DFT results

Crystal; Case; Functional; Remark; Result
a-InGaZnO4 (cooling rate 3 K/ps); "In atom (bonded to 5 O; 3.76 Å from the defect) at an O vacancy (charge +2; the missing O was bonded to 2 Ga and 2 Zn; nearest metals Ga at 2.1 Å, Zn at 2.2 Å, Zn at 2.3 Å, Ga at 2.3 Å and In at 3.4 Å)"; HSE06 on r²SCAN geometries; "such values missed their lab check, which had only other elements; a learned potential made the glass"; ¹¹⁵In quadrupole coupling C_Q (eQV_zz/h) -295 MHz
amorphous oxide with a metal composition of In:Ga:Zn = 2:1:1; "In atom (bonded to 5 O; to 4 O without the defect; 2.91 Å from the defect) at an O vacancy holding two H (charge +2; as one H on metal and a hydroxyl; the missing O was bonded to 3 In and 1 Zn; nearest metals Zn at 1.8 Å, In at 2.1 Å, In at 2.4 Å, In at 2.4 Å and Ga at 3.8 Å)"; r²SCAN; "such values missed their lab check, which had only other elements; a learned potential made the glass"; "¹¹⁵In quadrupole coupling C_Q (eQV_zz/h) 299 MHz; quadrupole asymmetry parameter η 0.63"
amorphous In-Ga-Zn oxide (In:Ga:Zn = 3:1:1); In atom (bonded to 6 O at 2.12 to 2.45 Å), defect-free, quenched sample 2; r²SCAN; "such values missed their lab check, which had only other elements; a learned potential made the glass; the sign means little, as η is near 1"; "¹¹⁵In quadrupole coupling C_Q (eQV_zz/h) -179 MHz; quadrupole asymmetry parameter η 0.91"
amorphous In2O3; "In atom (bonded to 6 O; 2.79 Å from the defect) at interstitial H (charge -1; as a hydroxyl; nearest metals In at 2.6 Å, In at 2.7 Å, In at 2.8 Å, In at 2.9 Å and In at 2.9 Å)"; r²SCAN; "such values missed their lab check, which had only other elements; a learned potential made the glass; it may ionize in a larger cell; metals trap two of the electrons, and in HSE06 such forms are almost never as stable as charge +1; includes a lasting rearrangement of the glass"; "¹¹⁵In quadrupole coupling C_Q (eQV_zz/h) 178 MHz; quadrupole asymmetry parameter η 0.24"
amorphous oxide with a metal composition of In:Ga:Zn = 4:1:1; "In atom (bonded to 5 O; 2.89 Å from the defect) at interstitial H (charge -1; as a hydroxyl; nearest metals In at 2.4 Å, In at 2.5 Å, In at 2.8 Å, In at 2.9 Å and In at 2.9 Å)"; r²SCAN; "such values missed their lab check, which had only other elements; a learned potential made the glass; it may ionize in a larger cell; metals trap two of the electrons, and in HSE06 such forms are almost never as stable as charge +1; includes a lasting rearrangement of the glass; the sign means little, as η is near 1"; "¹¹⁵In quadrupole coupling C_Q (eQV_zz/h) -304 MHz; quadrupole asymmetry parameter η 0.95"
amorphous oxide with a metal composition of In:Ga:Zn = 5:1:3; "In atom (bonded to 6 O; 3.63 Å from the defect) at an O vacancy (charge 0; the missing O was bonded to 1 Ga and 2 Zn; nearest metals Ga at 1.6 Å, Zn at 1.7 Å, Zn at 1.7 Å, Zn at 3.0 Å and Zn at 3.2 Å)"; r²SCAN; "such values missed their lab check, which had only other elements; a learned potential made the glass"; "¹¹⁵In quadrupole coupling C_Q (eQV_zz/h) 247 MHz; quadrupole asymmetry parameter η 0.77"
amorphous In-Ga-Zn oxide (In:Ga:Zn = 1:2:1); In atom (bonded to 5 O at 2.06 to 2.16 Å), defect-free, quenched sample 2; r²SCAN; "such values missed their lab check, which had only other elements; a learned potential made the glass"; "¹¹⁵In quadrupole coupling C_Q (eQV_zz/h) 152 MHz; quadrupole asymmetry parameter η 0.23"
amorphous oxide with a metal composition of In:Ga:Zn = 4:2:3; "In atom (with a share of the trapped electrons; neighbours O at 2.16, 2.22 and 2.26 Å; H at 2.28 Å; nearest metal In at 2.80 Å; 1.71 Å from the defect) at an O vacancy holding one H (charge -1; as H on metal; the missing O was bonded to 2 In and 1 Zn; nearest metals In at 1.7 Å, In at 2.1 Å, Zn at 2.1 Å, In at 3.4 Å and In at 3.5 Å)"; r²SCAN; "such values missed their lab check, which had only other elements; a learned potential made the glass; metals trap two of the electrons, and in HSE06 such forms are almost never as stable as charge +1"; "¹¹⁵In quadrupole coupling C_Q (eQV_zz/h) -361 MHz; quadrupole asymmetry parameter η 0.21"
indium zinc oxide (amorphous, 1 In per 2 Zn); "In atom (with a share of the trapped electrons; neighbours O at 2.14, 2.15 and 2.17 Å; nearest metal Zn at 2.63 Å; 1.3 Å from the defect) at an O vacancy (charge 0; the missing O was bonded to 1 In and 3 Zn; nearest metals In at 1.3 Å, Zn at 1.7 Å, Zn at 2.4 Å, Zn at 2.6 Å and Zn at 3.5 Å)"; r²SCAN; "such values missed their lab check, which had only other elements; a learned potential made the glass; the sign means little, as η is near 1"; "¹¹⁵In quadrupole coupling C_Q (eQV_zz/h) -314 MHz; quadrupole asymmetry parameter η 0.90"
indium gallium oxide (amorphous, 3 In per 1 Ga); "In atom (bonded to 6 O; 3.81 Å from the defect) at an O vacancy (charge +2; the missing O was bonded to 3 In and 1 Ga; nearest metals In at 2.4 Å, In at 2.4 Å, In at 2.7 Å, Ga at 3.0 Å and Ga at 3.5 Å)"; LAK on r²SCAN geometries; "such values missed their lab check, which had only other elements; a learned potential made the glass; includes a lasting rearrangement of the glass; the sign means little, as η is near 1"; ¹¹⁵In quadrupole coupling C_Q (eQV_zz/h) 148 MHz
amorphous oxide with a metal composition of In:Ga:Zn = 3:1:2; In atom (bonded to 6 O at 2.08 to 2.36 Å), defect-free, melt-quenched sample 7; LAK on r²SCAN geometries; "such values missed their lab check, which had only other elements; a learned potential made the glass; the sign means little, as η is near 1"; ¹¹⁵In quadrupole coupling C_Q (eQV_zz/h) -281 MHz
amorphous oxide with a metal composition of In:Ga:Zn = 10:1:1; "In atom (bonded to 5 O; 3.52 Å from the defect) (the lower in coupling of 2 such) at an O vacancy holding two H (charge 0; as two H on metals; the missing O was bonded to 2 In, 1 Ga and 1 Zn; nearest metals Ga at 2.2 Å, Zn at 2.2 Å, In at 2.2 Å, In at 2.3 Å and In at 3.6 Å)"; HSE06 on r²SCAN geometries; "such values missed their lab check, which had only other elements; a learned potential made the glass"; ¹¹⁵In quadrupole coupling C_Q (eQV_zz/h) 92 MHz
indium zinc oxide (amorphous, 1 In per 3 Zn); "In atom (bonded to 6 O; 3.67 Å from the defect) at an O vacancy (charge 0; the missing O was bonded to 2 In and 2 Zn; nearest metals Zn at 1.5 Å, In at 1.9 Å, In at 2.4 Å, Zn at 2.6 Å and Zn at 3.0 Å)"; r²SCAN; "such values missed their lab check, which had only other elements; a learned potential made the glass; it may ionize in a larger cell; includes a lasting rearrangement of the glass"; "¹¹⁵In quadrupole coupling C_Q (eQV_zz/h) 111 MHz; quadrupole asymmetry parameter η 0.73"
amorphous In-Ga-Zn oxide (In:Ga:Zn = 2:1:2); "In atom (bonded to 5 O; 3.26 Å from the defect) at an O vacancy (charge +2; the missing O was bonded to 3 In; nearest metals In at 2.5 Å, In at 2.5 Å, In at 2.5 Å, In at 3.3 Å and Zn at 3.4 Å)"; HSE06 on r²SCAN geometries; "such values missed their lab check, which had only other elements; a learned potential made the glass; includes a lasting rearrangement of the glass"; ¹¹⁵In quadrupole coupling C_Q (eQV_zz/h) 270 MHz
amorphous oxide with a metal composition of In:Ga:Zn = 2:2:1; In atom (bonded to 6 O at 2.03 to 2.42 Å), defect-free, melt-quenched sample 5; LAK on r²SCAN geometries; "such values missed their lab check, which had only other elements; a learned potential made the glass"; ¹¹⁵In quadrupole coupling C_Q (eQV_zz/h) -360 MHz
amorphous In-Zn oxide (In:Zn = 1:1); In atom (bonded to 6 O at 2.12 to 2.45 Å), defect-free, quenched sample 1; r²SCAN; "such values missed their lab check, which had only other elements; a learned potential made the glass"; "¹¹⁵In quadrupole coupling C_Q (eQV_zz/h) 123 MHz; quadrupole asymmetry parameter η 0.85"